Q: What does r2SCAN give for FeNi5 (space group Amm2)?
A: The shear modulus is 84.6 GPa, the Young's modulus is 224 GPa, the Poisson ratio is 0.32, the density is 9.01 g/cm³, the hydrostatic bulk modulus is 213 GPa and the universal anisotropy index is 0.30.